Relaxed structures from a DFT study of these cases:
- an O vacancy with added Cl near the interface of amorphous HfO2 on amorphous InGaZnO4
- an O vacancy near the interface of amorphous HfO2 on amorphous InGaZnO4

They can include metastable forms and reference structures, such as a clean host or a free molecule. Learned potentials proposed many of the starting structures, and made any amorphous part.

A periodic cell (ClGa20Hf40In20O159Zn20, charge +2, net moment 1 μB), relaxed in r2SCAN:
260
Lattice="11 0 0 0 11 0 0 0 26.3517" pbc="T T T"
O 7.841 1.02 0.051
O 6.037 8.368 0.099
In 1.7 9.286 0.267
O 5.153 0.061 0.462
O 4.344 5.694 0.451
Ga 0.822 4.328 0.742
O 3.425 8.251 0.692
In 9.477 2.166 0.915
O 10.316 5.57 0.894
Zn 5.219 2.002 1.019
O 0.198 7.937 1.127
O 7.585 9.769 1.537
Zn 6.966 7.515 1.623
O 7.156 5.431 1.709
In 4.823 9.564 1.847
In 1.854 1.036 1.927
In 9.668 9.575 1.881
O 0.721 10.285 1.858
O 0.726 2.837 2.003
O 1.813 5.364 1.993
Zn 7.247 0.585 2.086
O 3.637 2.146 2.197
O 6.625 2.418 2.341
Ga 8.963 5.511 2.282
In 3.62 6.59 2.255
O 8.785 7.468 2.291
Ga 0.641 6.772 2.499
O 9.243 0.832 2.641
O 9.202 3.656 2.672
O 5.348 7.747 2.795
O 3.182 10.443 2.839
Zn 2.926 3.76 2.913
Zn 6.174 4.195 2.919
O 1.973 7.829 3.151
O 5.827 10.864 3.416
O 4.484 4.873 3.463
Ga 1.596 9.617 3.598
Zn 4.206 0.937 3.724
O 10.441 5.936 3.655
In 0.092 3.852 3.808
Zn 8.128 2.446 3.867
O 10.334 9.304 3.938
O 1.222 0.623 4.102
O 7.677 6.006 4.514
In 9.129 7.623 4.532
In 10.192 0.394 4.607
O 1.984 4.011 4.602
In 5.797 7.208 4.768
Ga 6.831 10.398 4.858
O 6.751 3.298 5.013
O 3.68 6.83 4.952
O 7.299 8.673 4.99
O 8.165 0.704 5.228
O 10.207 2.636 5.212
O 3.739 1.75 5.397
O 2.069 9.444 5.454
In 3.652 4.812 5.556
Ga 7.277 4.828 5.876
In 2.029 0.64 6.1
Zn 5.426 2.179 6.074
Ga 3.011 8.02 6.136
O 5.655 5.62 6.316
O 5.987 0.104 6.354
O 9.938 7.548 6.477
O 10.972 10.763 6.503
O 4.773 8.481 6.719
Zn 0.412 8.821 6.775
Ga 10.656 3.073 6.949
Ga 7.747 1 7.092
O 0.096 4.786 7.432
O 8.363 4.916 7.369
O 1.844 7.453 7.424
Ga 4.892 10.148 7.49
O 1.018 1.942 7.63
O 3.301 4.505 7.584
Ga 9.789 6.12 7.574
O 6.475 2.28 7.696
Zn 5.583 6.977 7.723
O 3.165 10.754 7.715
O 9.208 2.184 7.763
Zn 1.763 5.626 8.089
O 8.472 10.628 8.093
In 10.424 0.42 8.439
O 7.236 7.276 8.675
O 0.628 9.574 8.85
In 7.834 3.495 8.901
O 5.766 10.415 9.071
Zn 2.039 2.292 9.192
Ga 4.224 4.54 9.256
O 4.552 6.446 9.262
O 10.304 6.71 9.313
In 7.601 9.191 9.255
Ga 2.406 10.026 9.26
Zn 5.528 1.418 9.427
O 3.953 2.689 9.57
O 6.134 4.476 10.012
O 3.674 8.918 9.982
O 2.44 5.408 10.111
Ga 10.946 8.355 10.071
O 7.222 1.968 10.241
O 2.215 0.49 10.314
O 10.156 0.957 10.413
O 9.107 3.987 10.53
In 6.376 6.586 10.532
Ga 3.194 7.157 10.52
O 9.32 9.058 10.611
Ga 9.696 5.709 10.747
O 1.338 2.775 10.981
O 1.438 7.904 11.081
O 6.525 8.767 11.097
Ga 4.966 9.873 11.052
In 8.354 0.644 11.301
O 5.129 0.698 11.319
Zn 0.698 0.608 11.562
In 3.446 1.844 11.593
Ga 1.748 4.434 11.633
O 8.238 6.429 11.598
Zn 6.783 3.317 11.67
O 0.052 5.258 11.91
O 4.593 6.76 11.881
O 3.522 3.923 12.15
In 9.957 3.228 12.361
In 8.614 8.437 12.539
O 0.396 9.972 12.602
O 4.264 9.434 12.741
O 8.007 2.185 12.823
Ga 4.5 5.234 12.869
Ga 1.143 8.337 12.964
O 8.145 10.509 12.989
O 6.232 4.521 13.118
O 10.802 1.553 13.199
Zn 5.557 8.216 13.344
O 2.709 1.044 13.366
O 10.45 7.522 13.363
O 2.082 6.714 13.494
O 1.201 3.946 13.61
Zn 7.818 5.757 13.606
O 7.242 7.582 13.815
Zn 10.288 10.706 13.926
O 9.441 4.595 13.959
Hf 0.267 5.77 14.115
Zn 3.369 10.34 14.14
Hf 1.433 2.132 14.44
Hf 7.47 0.988 14.511
O 4.295 5.477 14.708
O 5.672 2.214 14.822
O 1.962 8.855 14.781
O 4.776 8.284 15.235
Hf 5.713 4.166 15.313
Hf 3.079 7.106 15.328
O 8.994 10.876 15.368
O 0.7 0.334 15.541
O 6.147 10.869 15.644
O 8.408 2.357 15.676
O 7.378 5.212 15.665
O 2.82 2.611 15.87
O 0.051 2.793 15.906
O 1.674 5.696 15.871
O 10.201 6.054 15.905
Hf 9.339 4.188 16.102
O 3.457 10.753 16.072
Hf 4.559 1.391 16.431
Hf 9.988 1.146 16.563
Hf 5.849 9.181 16.677
Hf 1.417 9.771 16.652
O 7.643 8.261 16.761
O 5.209 3.583 17.102
O 5.332 6.975 17.058
O 10.902 8.328 17.096
O 2.528 7.894 17.21
Hf 1.769 3.386 17.502
Hf 7.304 6.338 17.499
Hf 0.61 6.442 17.461
O 10.927 4.371 17.605
O 8.434 4.657 17.842
O 10.472 10.671 17.864
O 5.688 1.157 18.068
Hf 9.158 8.936 18.081
O 9.297 2.031 18.27
O 3.349 2.213 18.321
O 2.249 10.341 18.355
O 2.101 5.177 18.598
O 5.162 9.511 18.56
O 7.923 10.477 18.558
O 0.921 2.1 18.736
O 8.309 7.256 18.982
Hf 5.143 2.955 19.126
Cl 5.7 5.59 19.235
Hf 3.324 8.619 19.158
Hf 9.853 3.799 19.275
O 10.565 6.085 19.31
Hf 9.589 0.5 19.671
Hf 2.432 0.9 19.715
O 1.491 7.821 19.71
Hf 6.275 0.091 19.806
O 9.925 9.098 19.962
O 6.816 2.42 20.122
O 4.5 1.223 20.384
O 8.52 4.759 20.426
Hf 1.327 5.801 20.407
O 0.44 0.248 20.654
O 4.072 7.567 20.708
O 2.887 9.965 20.661
O 9.596 2.266 20.791
O 4.311 3.846 20.794
O 0.357 4.077 20.765
Hf 9.198 6.623 20.862
O 8.044 0.144 20.963
Hf 0.635 9.173 21.137
O 2.231 2.086 21.409
O 5.921 9.841 21.463
Hf 7.523 3.486 21.714
Hf 4.497 5.72 21.826
O 0.045 7.032 21.759
O 7.873 7.781 21.805
Hf 0.321 2.265 21.904
O 2.409 5.878 22.078
O 6.437 5.19 22.176
Hf 4.096 2.307 22.343
Hf 4.087 9.209 22.321
Hf 7.873 9.722 22.417
O 2.007 8.673 22.625
O 10.045 9.527 22.584
O 3.982 0.208 22.849
O 8.876 5.536 22.81
O 6.12 2.42 22.86
O 5.021 7.356 23.119
O 8.653 2.855 23.286
O 4.063 4.272 23.263
O 0.552 0.808 23.458
Hf 7.209 6.663 23.529
Hf 1.429 6.968 23.527
O 0.358 3.393 23.551
O 8.474 0.055 24.022
O 7.229 8.694 24.1
O 3.221 2.091 24.307
Hf 9.625 4.392 24.376
Hf 10.354 10.409 24.425
O 3.919 9.245 24.52
O 6.079 0.273 24.552
Hf 7.244 1.977 24.603
O 0.005 6.003 24.624
O 2.886 6.352 24.727
Hf 4.081 0.228 24.9
O 5.844 5.792 24.867
O 0.554 8.599 24.913
Hf 1.157 2.04 25.022
O 8.434 6.285 25.228
Hf 3.962 4.316 25.252
Hf 4.543 7.392 25.361
O 8.184 3.573 25.648
O 5.516 3.012 25.721
Hf 7.228 9.997 25.792
O 10.747 0.78 25.933
O 10.697 3.316 25.941
Hf 10.08 7.246 25.918
O 9.25 9.223 25.925
O 2.215 3.666 26.036
O 2.336 0.362 26.12
Zn 6.856 4.868 26.253

A periodic cell (ClGa20Hf40In20O159Zn20, charge +3), relaxed in r2SCAN:
260
Lattice="11 0 0 0 11 0 0 0 26.3517" pbc="T T T"
O 7.831 0.99 0.101
O 6.042 8.37 0.122
In 1.702 9.282 0.255
O 5.166 0.07 0.472
O 4.355 5.695 0.457
Ga 0.841 4.331 0.743
O 3.425 8.248 0.693
In 9.49 2.175 0.906
O 10.335 5.576 0.909
Zn 5.205 2.018 1.009
O 0.189 7.946 1.137
Zn 6.963 7.498 1.624
O 7.573 9.768 1.576
O 7.157 5.413 1.717
In 4.815 9.554 1.832
In 1.862 1.04 1.917
In 9.689 9.578 1.868
O 0.745 10.281 1.868
Zn 7.232 0.593 2.048
O 0.735 2.841 2.011
O 1.821 5.364 2.006
O 3.643 2.15 2.2
O 6.642 2.41 2.338
Ga 8.974 5.503 2.276
In 3.626 6.586 2.256
O 8.768 7.462 2.279
Ga 0.645 6.775 2.499
O 9.224 0.821 2.632
O 9.205 3.651 2.672
O 5.352 7.747 2.799
Zn 2.925 3.76 2.918
O 3.208 10.449 2.854
Zn 6.192 4.187 2.951
O 1.979 7.829 3.151
O 5.863 10.898 3.387
O 4.495 4.855 3.474
Ga 1.622 9.619 3.595
Zn 4.219 0.946 3.72
O 10.431 5.944 3.652
In 0.095 3.856 3.81
Zn 8.169 2.443 3.899
O 10.308 9.295 3.929
O 1.221 0.622 4.098
O 7.665 6.001 4.518
In 9.118 7.618 4.538
In 10.193 0.374 4.602
O 1.982 4.005 4.609
In 5.788 7.205 4.777
Ga 6.839 10.399 4.847
O 3.676 6.818 4.946
O 6.756 3.292 5.015
O 7.289 8.672 4.983
O 8.167 0.701 5.23
O 10.182 2.636 5.2
O 3.741 1.754 5.39
O 2.074 9.445 5.451
In 3.648 4.805 5.566
Ga 7.27 4.83 5.887
In 2.026 0.641 6.092
Zn 5.426 2.173 6.07
Ga 2.999 8.008 6.127
O 5.98 0.094 6.342
O 5.646 5.613 6.326
O 9.917 7.54 6.486
O 10.967 10.751 6.495
O 4.763 8.467 6.722
Zn 0.4 8.807 6.776
Ga 10.636 3.069 6.942
Ga 7.741 0.983 7.093
O 0.078 4.778 7.434
O 8.352 4.901 7.379
O 1.829 7.442 7.408
Ga 4.88 10.139 7.476
O 1.002 1.939 7.612
O 3.291 4.507 7.593
Ga 9.773 6.115 7.588
O 6.452 2.254 7.715
Zn 5.571 6.966 7.737
O 3.163 10.766 7.711
O 9.187 2.176 7.757
Zn 1.744 5.62 8.092
O 8.464 10.608 8.084
In 10.415 0.408 8.428
O 7.235 7.256 8.674
O 0.605 9.554 8.837
In 7.835 3.484 8.916
O 5.768 10.412 9.064
Zn 2.025 2.288 9.172
Ga 2.374 10.027 9.239
Ga 4.208 4.54 9.269
O 4.556 6.439 9.288
O 10.29 6.701 9.328
In 7.63 9.161 9.256
Zn 5.526 1.456 9.409
O 3.944 2.683 9.557
O 3.651 8.908 9.929
O 6.13 4.46 10.01
O 2.422 5.422 10.105
Ga 10.939 8.347 10.083
O 2.184 0.482 10.301
O 7.207 1.948 10.254
O 10.151 0.957 10.392
In 6.383 6.562 10.538
Ga 3.177 7.161 10.52
O 9.064 3.985 10.573
O 9.311 9.054 10.619
Ga 9.68 5.705 10.77
Ga 4.976 9.885 10.899
O 1.371 2.784 10.963
O 1.437 7.92 11.092
O 6.487 8.742 11.079
O 5.082 0.715 11.24
In 8.379 0.652 11.33
Zn 0.679 0.593 11.562
In 3.395 1.865 11.594
Ga 1.739 4.446 11.637
O 8.233 6.453 11.618
Zn 6.799 3.337 11.689
O 0.043 5.25 11.916
O 4.583 6.818 11.906
O 3.532 3.962 12.119
In 9.933 3.244 12.421
In 8.66 8.454 12.58
O 0.318 9.946 12.577
O 4.351 9.626 12.663
O 7.998 2.186 12.833
Ga 4.49 5.267 12.882
Ga 1.123 8.339 12.986
O 8.071 10.499 12.982
O 6.226 4.558 13.109
O 10.81 1.548 13.177
Zn 5.565 8.298 13.212
O 2.699 1.032 13.36
O 10.445 7.507 13.387
O 2.088 6.716 13.489
O 1.202 3.935 13.606
Zn 7.798 5.788 13.64
O 7.21 7.627 13.808
O 9.429 4.617 13.976
Zn 10.33 10.719 13.97
Hf 0.281 5.76 14.141
Zn 3.383 10.315 14.165
Hf 7.447 0.962 14.532
Hf 1.44 2.125 14.458
O 4.291 5.48 14.717
O 5.662 2.218 14.82
O 1.933 8.873 14.755
O 4.691 8.41 14.992
Hf 5.703 4.163 15.324
Hf 3.114 7.129 15.318
O 8.993 10.87 15.362
O 0.686 0.333 15.534
O 6.119 10.863 15.646
O 8.395 2.35 15.686
O 7.369 5.218 15.665
O 2.822 2.611 15.874
O 0.037 2.787 15.9
O 1.678 5.718 15.857
O 10.203 6.048 15.916
Hf 9.316 4.192 16.127
O 3.419 10.768 16.083
Hf 4.578 1.368 16.441
Hf 9.975 1.149 16.57
Hf 5.804 9.063 16.604
O 7.666 8.289 16.747
Hf 1.42 9.777 16.662
O 5.385 7.055 17.017
O 5.208 3.592 17.11
O 10.918 8.325 17.106
O 2.572 7.927 17.183
Hf 1.775 3.369 17.517
Hf 0.614 6.433 17.453
Hf 7.23 6.371 17.487
O 10.93 4.361 17.609
O 8.415 4.665 17.853
O 10.478 10.672 17.877
O 5.72 1.178 18.076
Hf 9.162 8.928 18.083
O 9.303 2.05 18.274
O 3.363 2.199 18.326
O 2.249 10.327 18.371
O 5.175 9.531 18.509
O 2.109 5.17 18.589
O 7.969 10.492 18.589
O 0.935 2.072 18.74
O 8.277 7.268 18.975
Hf 5.154 2.956 19.133
Hf 3.363 8.615 19.141
Hf 9.838 3.832 19.278
Cl 5.772 5.507 19.336
O 10.573 6.084 19.305
Hf 9.589 0.527 19.668
Hf 2.446 0.888 19.718
O 1.527 7.808 19.7
Hf 6.287 0.081 19.789
O 9.937 8.981 19.984
O 6.827 2.417 20.14
O 4.513 1.211 20.39
Hf 1.339 5.794 20.4
O 8.545 4.799 20.464
O 0.426 0.228 20.658
O 4.108 7.571 20.703
O 2.904 9.949 20.662
O 9.588 2.288 20.795
O 4.287 3.817 20.81
O 0.38 4.065 20.756
Hf 9.207 6.693 20.825
O 8.058 0.143 20.978
Hf 0.658 9.156 21.12
O 2.233 2.055 21.424
O 5.928 9.838 21.46
Hf 7.542 3.488 21.707
Hf 4.518 5.712 21.799
O 0.066 7.028 21.759
O 7.858 7.785 21.82
Hf 0.324 2.269 21.896
O 2.433 5.883 22.069
O 6.445 5.171 22.22
Hf 4.102 2.303 22.338
Hf 4.1 9.197 22.311
Hf 7.874 9.725 22.419
O 2.014 8.67 22.633
O 10.036 9.529 22.596
O 8.891 5.559 22.846
O 3.988 0.199 22.855
O 6.134 2.414 22.88
O 5.024 7.344 23.125
O 8.662 2.856 23.29
O 4.071 4.268 23.26
O 0.549 0.809 23.469
O 0.366 3.395 23.549
Hf 7.223 6.653 23.532
Hf 1.436 6.959 23.511
O 8.469 0.066 24.053
O 7.234 8.694 24.118
O 3.23 2.092 24.316
Hf 9.638 4.392 24.371
Hf 10.362 10.411 24.421
O 3.927 9.239 24.529
O 6.081 0.269 24.561
Hf 7.249 1.972 24.587
O 0.016 6.006 24.635
O 2.892 6.344 24.734
Hf 4.079 0.223 24.892
O 5.848 5.788 24.881
O 0.546 8.606 24.917
Hf 1.163 2.047 25.019
Hf 3.969 4.313 25.238
O 8.431 6.276 25.267
Hf 4.541 7.385 25.35
O 5.536 3.023 25.729
O 8.206 3.54 25.667
Hf 7.225 9.986 25.779
O 10.747 0.791 25.947
O 10.717 3.329 25.945
Hf 10.082 7.242 25.92
O 2.232 3.661 26.047
O 9.247 9.231 25.958
O 2.34 0.357 26.124
Zn 6.865 4.844 26.25

A periodic cell (ClGa20Hf40In20O159Zn20, net moment 1 μB), relaxed in r2SCAN:
260
Lattice="11 0 0 0 11 0 0 0 26.3517" pbc="T T T"
O 7.854 1.015 0.046
O 6.048 8.362 0.097
In 1.712 9.274 0.266
O 4.352 5.687 0.448
O 5.155 0.056 0.457
Ga 0.832 4.321 0.737
O 3.439 8.243 0.687
In 9.49 2.162 0.915
O 10.321 5.559 0.89
Zn 5.227 1.997 1.018
O 0.215 7.922 1.124
O 7.588 9.768 1.532
Zn 6.972 7.509 1.626
O 7.163 5.426 1.714
In 4.829 9.561 1.846
O 0.726 10.274 1.846
In 1.854 1.029 1.926
In 9.673 9.572 1.878
O 0.723 2.829 1.993
O 1.821 5.359 1.984
Zn 7.26 0.585 2.091
O 3.639 2.139 2.187
O 6.636 2.416 2.331
Ga 8.971 5.509 2.282
In 3.632 6.581 2.257
O 8.796 7.468 2.279
Ga 0.653 6.764 2.501
O 9.257 0.815 2.629
O 9.206 3.65 2.669
O 5.356 7.747 2.796
O 3.182 10.436 2.833
Zn 2.937 3.751 2.92
Zn 6.189 4.19 2.942
O 1.983 7.826 3.145
O 5.827 10.863 3.408
O 4.487 4.872 3.451
Ga 1.593 9.612 3.599
Zn 4.205 0.93 3.725
O 10.444 5.933 3.651
In 0.094 3.844 3.809
Zn 8.136 2.451 3.881
O 10.346 9.297 3.932
O 1.217 0.622 4.09
O 7.68 6.012 4.508
In 9.134 7.623 4.535
In 10.187 0.388 4.61
O 1.984 4.014 4.596
In 5.796 7.221 4.779
Ga 6.825 10.408 4.861
O 6.742 3.317 4.994
O 3.677 6.821 4.951
O 7.307 8.685 4.979
O 8.155 0.721 5.217
O 10.197 2.634 5.212
O 3.726 1.755 5.384
O 2.066 9.443 5.449
In 3.663 4.801 5.563
Ga 7.279 4.838 5.877
In 2.017 0.65 6.099
Zn 5.407 2.201 6.076
Ga 3.004 8.015 6.132
O 5.971 0.115 6.348
O 5.659 5.633 6.32
O 9.934 7.553 6.482
O 10.967 10.768 6.503
O 4.77 8.488 6.707
Zn 0.406 8.826 6.789
Ga 10.645 3.083 6.954
Ga 7.736 1.016 7.091
O 0.09 4.797 7.429
O 8.359 4.923 7.372
O 1.838 7.458 7.424
Ga 4.875 10.156 7.486
O 1.005 1.95 7.633
O 3.292 4.506 7.591
Ga 9.78 6.13 7.589
O 6.465 2.298 7.69
Zn 5.579 6.988 7.731
O 3.148 10.763 7.709
O 9.196 2.196 7.766
Zn 1.757 5.629 8.095
O 8.461 10.626 8.066
In 10.405 0.429 8.446
O 7.234 7.285 8.68
In 7.824 3.513 8.914
O 0.6 9.573 8.851
O 5.75 10.43 9.068
Zn 2.032 2.29 9.196
Ga 2.381 10.024 9.248
Ga 4.212 4.545 9.266
O 4.544 6.448 9.262
O 10.297 6.711 9.329
In 7.596 9.205 9.266
Zn 5.518 1.439 9.423
O 3.94 2.693 9.577
O 3.664 8.906 9.92
O 6.118 4.481 10.032
O 2.431 5.409 10.124
Ga 10.928 8.362 10.092
O 7.212 1.984 10.24
O 2.201 0.481 10.315
O 10.123 0.959 10.423
O 9.104 3.993 10.544
In 6.369 6.591 10.536
Ga 3.179 7.167 10.522
O 9.298 9.052 10.634
Ga 9.689 5.715 10.77
O 1.342 2.767 10.99
Ga 4.939 9.892 11.003
O 1.431 7.92 11.089
O 6.494 8.769 11.095
In 8.309 0.625 11.305
O 5.134 0.715 11.315
Zn 0.675 0.617 11.56
In 3.434 1.835 11.605
Ga 1.738 4.428 11.647
O 8.224 6.43 11.622
Zn 6.75 3.303 11.688
O 0.048 5.258 11.926
O 4.577 6.757 11.881
O 3.511 3.922 12.171
In 9.91 3.222 12.386
In 8.588 8.432 12.569
O 4.172 9.443 12.642
O 0.356 9.974 12.59
O 7.974 2.167 12.837
Ga 4.49 5.237 12.881
Ga 1.12 8.35 12.974
O 8.124 10.501 13.016
O 6.216 4.519 13.136
O 10.792 1.559 13.21
Zn 5.489 8.232 13.279
O 2.707 1.036 13.379
O 10.431 7.518 13.378
O 2.07 6.723 13.491
O 1.194 3.942 13.627
Zn 7.79 5.768 13.631
O 7.172 7.591 13.82
Zn 10.258 10.714 13.921
O 9.424 4.602 13.972
Hf 0.266 5.767 14.127
Zn 3.398 10.296 14.15
Hf 1.433 2.122 14.449
Hf 7.439 0.961 14.542
O 4.302 5.511 14.72
O 5.662 2.226 14.842
O 1.885 8.857 14.788
O 4.627 8.449 15.1
Hf 5.696 4.177 15.338
Hf 3.085 7.147 15.307
O 8.978 10.861 15.386
O 0.673 0.339 15.536
O 6.102 10.858 15.648
O 8.401 2.345 15.692
O 7.376 5.196 15.685
O 2.822 2.625 15.872
O 0.043 2.786 15.918
O 1.674 5.707 15.863
O 10.2 6.044 15.92
Hf 9.329 4.184 16.123
O 3.37 10.802 16.067
Hf 4.569 1.359 16.434
Hf 9.977 1.14 16.563
Hf 5.831 9.024 16.62
O 7.718 8.27 16.741
Hf 1.414 9.792 16.652
O 5.192 3.6 17.124
O 5.464 7.05 17.108
O 10.922 8.316 17.11
O 2.558 7.9 17.204
Hf 1.782 3.37 17.509
Hf 0.627 6.434 17.452
Hf 7.269 6.365 17.503
O 10.947 4.363 17.616
O 8.441 4.629 17.864
O 10.5 10.665 17.863
O 5.723 1.179 18.069
Hf 9.176 8.922 18.077
O 9.316 2.019 18.284
O 3.364 2.187 18.321
O 2.258 10.318 18.372
O 5.174 9.542 18.508
O 2.128 5.163 18.595
O 7.973 10.485 18.576
O 0.942 2.086 18.754
O 8.314 7.27 19.001
Hf 5.154 2.944 19.13
Hf 3.376 8.601 19.125
Hf 9.864 3.794 19.273
O 10.589 6.08 19.316
Cl 5.859 5.44 19.384
Hf 9.616 0.486 19.674
Hf 2.458 0.877 19.716
O 1.534 7.804 19.708
Hf 6.301 0.082 19.778
O 9.961 9.068 19.972
O 6.829 2.376 20.133
O 4.514 1.197 20.383
Hf 1.356 5.788 20.399
O 8.575 4.752 20.474
O 0.465 0.227 20.66
O 4.124 7.542 20.677
O 2.922 9.933 20.657
O 9.614 2.254 20.797
O 4.285 3.799 20.813
O 0.393 4.062 20.764
Hf 9.223 6.638 20.852
O 8.071 0.131 20.971
Hf 0.677 9.153 21.119
O 2.247 2.049 21.421
O 5.943 9.828 21.449
Hf 7.535 3.456 21.702
Hf 4.538 5.696 21.793
O 0.079 7.023 21.759
O 7.879 7.771 21.808
Hf 0.341 2.259 21.897
O 2.45 5.877 22.067
O 6.465 5.148 22.236
Hf 4.11 2.29 22.343
Hf 4.118 9.189 22.305
Hf 7.892 9.711 22.412
O 2.035 8.66 22.628
O 10.062 9.511 22.587
O 4 0.185 22.847
O 8.918 5.571 22.835
O 6.135 2.392 22.86
O 5.039 7.334 23.105
O 8.664 2.857 23.283
O 4.085 4.259 23.263
O 0.562 0.8 23.458
O 0.371 3.386 23.546
Hf 7.232 6.652 23.534
Hf 1.451 6.956 23.516
O 8.487 0.048 24.02
O 7.24 8.69 24.102
O 3.232 2.074 24.305
Hf 9.641 4.392 24.371
Hf 10.367 10.399 24.418
O 3.943 9.228 24.514
O 6.091 0.267 24.554
Hf 7.255 1.973 24.602
O 0.03 5.996 24.631
O 2.904 6.339 24.723
Hf 4.091 0.21 24.894
O 5.862 5.792 24.879
O 0.569 8.592 24.908
Hf 1.168 2.03 25.019
Hf 3.975 4.312 25.246
O 8.446 6.281 25.245
Hf 4.56 7.382 25.358
O 8.197 3.571 25.643
O 5.531 3.008 25.718
Hf 7.239 9.991 25.79
O 10.758 0.775 25.929
O 10.71 3.31 25.934
Hf 10.096 7.239 25.918
O 9.264 9.217 25.924
O 2.225 3.659 26.028
O 2.344 0.348 26.11
Zn 6.87 4.86 26.26
